Calculated properties

According to r²SCAN with HSE06 band edges, a zirconium dopant on a tin site (Zr_{Sn}) in ordered inverse spinel Zn2SnO4 in P4_122 has an only stable charge state of 0.00 e.
According to HSE06, an yttrium dopant on an antimony site (Y_{Sb}) in BiSbTe3 in P2/m (ordered alloy) (remark: this method missed its lab check) has an only stable charge state of 0.00 e.
At the r²SCAN with HSE06 band edges level, B on Al's site in luzonite Ga3AlAs4 in P-43m (an ordered alloy) shows an only stable charge state of 0.00 e.
At the HSE06 level, N on As's site in Al2SbAs in P-4m2 (an ordered alloy) shows an only stable charge state of 0.00 e.
At the HSE06 level, a boron dopant on an aluminum site (B_{Al}) in ordered AlSb0.75As0.25 in P-43m (ordered alloy) shows an only stable charge state of 0.00 e.
At the r²SCAN with HSE06 band edges level, a sulfur dopant on a selenium site (S_{Se}) in ordered Mg0.25Zn0.75Se in P-43m (ordered alloy) shows an only stable charge state of 0.00 e.
According to r²SCAN+rVV10 with HSE06 band edges, an oxygen dopant on a tellurium site (O_{Te}) in sphalerite-type CdTe has an only stable charge state of 0.00 e.